We ran PBE on the barium strontium lead oxide BaSrPb2O6 in Imm2 and found that its enthalpy of formation is -1.70 eV per atom.
When intermetallic SrPt5 in P6/mmm is calculated with PBEsol, the enthalpy of formation is -0.49 eV per atom.